Simulation summary

We ran r²SCAN on intermetallic Mg4Pd5Au4 (space group I4/m) and found that its mean Bader basin volume (Mg) is 5.5 Å³, its mean Bader basin volume (Pd) is 19.7 Å³ and its mean Bader basin volume (Au) is 22.4 Å³.

When intermetallic La8Ag2Ga (space group C2/m) is calculated with r²SCAN, the mean Bader basin volume (La) is 30.5 Å³, the mean Bader basin volume (Ag) is 34.5 Å³ and the mean Bader basin volume (Ga) is 35.7 Å³.